Computed values

Cu substituting for Ni at the Σ5 (210)[001] symmetric tilt grain boundary in NiAl with the CsCl structure, Ni substitutional site, 2.7 Å off the boundary plane, 1 solute/0.73 nm² by r2SCAN (remark: not checked against measurements) => solute binding energy relative to a substitutional site in bulk NiAl, negative if bound -0.05 eV